First-principles data

Experiment gives CdSe (P63mc) a bulk modulus of 53 GPa. Calculations on zinc blende cadmium(II) selenide (F$\bar{4}$3m, #216) with PBEsol yield a B$_{0}$ of 52 GPa.

With r²SCAN+rVV10, we obtain for AuCu3-type YSn$_{3}$ a B$_{0}$ of 66 GPa.